1. matlockite-type BaFCl, (1 0 0) surface plane, 4.3 Å thin film: PBEsol conduction band minimum below the vacuum level 1.6 eV
2. Sb4SSeTe4 (C2/m), 2D form, 2-layer: HSE06 computed minimum vertical band gap 0.721 eV